DFT results

According to an estimate of Ce³⁺'s light (r2SCAN+U ΔSCF and a learned potential's force constants, scaled to measurement), monoclinic Na2TlGdCl6 [P2_1] has an estimated photon energy of 5d → 4f emission from trivalent cerium of 3.49 eV. According to HSE06, chalcopyrite CdSnP2 [I-42d] has a hole Fermi surface complexity factor (HSE06) of 1.1, a HSE06 hole effective mass along the lightest direction of 0.33 m_0, a maximum effective mass of holes over all directions with the HSE06 hybrid functional of 0.50 m_0, a minimum vertical separation between the two highest valence bands near the VBM (HSE06) of 0.07 eV, an assured HSE06 complexity factor for holes of 1.1 and an assured hole density-of-states effective mass (HSE06) of 0.44 m_0. At the r2SCAN level, a (010)-oriented surface of orthorhombic HfNbB3 [Cmcm] (remark: on (010), with the saddle 1.01 eV below the gas) shows a r2SCAN activation energy for H2O dissociation from the gas phase of 0.00 eV. According to r2SCAN+rVV10, a (11-24)-oriented surface of quartz-type BPO4 [P3_121] (remark: about 0.4 eV more on a face of like energy) has a depth of the conduction band minimum below the vacuum level in semilocal DFT of 2.57 eV and a semilocal IP of 10.67 eV. According to r2SCAN, Ga8CrTa7F48 [P1] has a bulk modulus K of 12 GPa. According to HSE06+D3, kuramite Cu3SnS4 has a magnetic moment of 0.00 μ_B/atom. According to HSE06, Cu3PS4 [Pmn21] has a heat of formation of -0.40 eV/atom. According to r2SCAN+U with independent particles and r2SCAN+U's gap, at long wavelengths, inverse trirutile Cr2WO6 [P4_2/mnm] (gap: own, wavelength: 589, thickness: 500) has a zero-frequency IPA refractive index n(0) of 2.56 and an independent-particle birefringence Δn in the long-wavelength limit of 0.126. At the r2SCAN level, a (012)-oriented surface of orthorhombic NbOsSi [Pnma] shows an E_surf of 2.65 J/m². At the r2SCAN+rVV10 level, interstitial P (P(i)) in tetragonal BaZnBiAs [I4/mmm] shows a binding energy for single-P insertion of -1.02 eV, a volume occupied by a single inserted P atom of 24.2 Å3 and a ΔM_tot of the cell on adding one P atom of 0.00 μB. At the r2SCAN level, tetragonal Na2Mg5InSn2 [I4/mmm] shows a modulus of rigidity of 14 GPa and a Young's modulus E of 37 GPa. At the r2SCAN+rVV10 level, a (101)-oriented surface of orthorhombic Ba3Pd2Cu [Pnma] shows an E_surf of 0.46 J/m². At the r2SCAN+rVV10 level, hexagonal ScZr3 [P6_3/mmc] shows a magnetic moment of 0.00 μ_B/atom. At the HSE06 level, orthorhombic HfTiO4 [Cmmm] shows a volume of 11.4 Å³ per atom. According to r2SCAN, Be2Si2AsP3 [C2] has a heat of formation of -0.41 eV/atom. According to r2SCAN, orthorhombic ZrMoMn [Imma] has a density of 7.91 g/cm^3, a formation energy ΔEcp relative to the most competing phases of 41 meV per atom, an energy of cohesion of 4.96 eV/atom and a DOS(EF) of 0.69 per eV per atom.